DFT-PBE run on Cs3TlTeS (Pmn21, No. 31) finished: atomic volume = 45.6 Å^3/atom
DFT-r2SCAN run on γ2′-AuCd(011) finished: work function = 4.40 eV
evGW0 from r2SCAN run on Rb2ZrBr6 (Fm-3m, No. 225) finished: E_g^dir (evGW₀) = 5.49 eV
DFT-r2SCAN run on La3Tl (Pm-3m, No. 221) finished: enthalpy of formation = -0.32 eV per atom
DFT-r2SCAN run on K4CuO4 (I-4, No. 82) finished: theoretical density = 2.66 g/cm³, cohesive energy = 3.11 eV per atom
DFT-HSE06 run on cesium tin(IV) iodide double perovskite finished: computed smallest direct band-gap energy E_g,dir = 0.78 eV
DFT-r2SCAN run on minrecordite (CaZn(CO3)2) finished: bulk modulus B = 106 GPa
DFT-r2SCAN run on Tl2PtSe2 (Pbam) finished: theoretical density = 9.54 g/cm³, cohesive energy = 3.44 eV per atom
DFT-r2SCAN run on LiSmO2 (P4/mmm, No. 123) (remark: 4f moments left out) finished: total magnetic moment per atom = 0.00 Bohr magnetons per atom
DFT-PBE run on spinel cadmium indate finished: enthalpy of formation = -1.43 eV per atom
DFT-r2SCAN run on Mn2Ni2N (P4/mmm, No. 123) finished: maximum on-site magnetic moment = 3.06 μ_B, saturation magnetization = 0.00 T, spin polarization ratio at the Fermi energy (absolute value) = 0.0 %, energy by which FM order is favored over the best competing order = -9.4 meV per magnetic atom
r2SCAN+rVV10 run on YBiTe3 (R-3m, No. 166) finished: total magnetic moment per atom = 0.00 Bohr magnetons per atom